When Ti2W2Co2NiPt (Cmmm) is calculated with PBEsol, the mean density of states in a window of roughly ±0.4 eV centred on E_F is 0.942 states/eV per atom and the alloy formation enthalpy from the Pmmm parent compounds TiWCoPt and TiWCoNi is -0.105 meV atom⁻¹.
When the (100) surface of Y4CoAg (C2/c) (8.1 Å film) is calculated with BEEF-vdW (remark: doubtful: the cells may differ in a second way, such as a distortion that only some of them made, so their differences needn't come from the stated change), the work function Φ is 3.31 eV.
We ran r²SCAN on Ti2Mo3Si3 (#72) and found that its unit cell dimension a is 9.672 angstrom, its lattice constant b is 9.718 angstrom, its cell parameter along the c axis is 4.937 angstrom, its mass per unit volume is 6.697 g/cm^3, its mean nearest-neighbor separation is 2.535 angstrom and its shortest interatomic distance is 2.469 angstrom.
We ran PBEsol on a Fe atom occupying an Ir lattice site in ScHfIr2 (#123) (1/16 substitution) and found that its mean density of states in a window of roughly ±0.4 eV centred on E_F is 0.499 states/eV per atom.